HSE06 ΔSCF on r²SCAN+rVV10 geometries run on hydroxylated m-HfO2(-111) with terminal and bridging OH coverages of 2.3 and 2.3 nm⁻², surface Hf atom (bonded to 6 O, and to Cl of the adsorbate; 1.8 Å below the adsorbate-free surface's top heavy atom; one of 3 alike) beside the adsorbed product of the step O-H* + MoCl5 → O-MoCl4* + HCl, adsorbed at a surface density of 0.76 × 10¹⁴ per cm² (remark: its lab check passed, but had no case like this; its calibration, in a metal, may not carry over; the product may have lower forms; less sure for a transition metal in a compound) finished: Hf 4f7/2 core ionization energy (relative to the vacuum level of the surface with no adsorbate, calibrated using one experimental peak) = 21.61 eV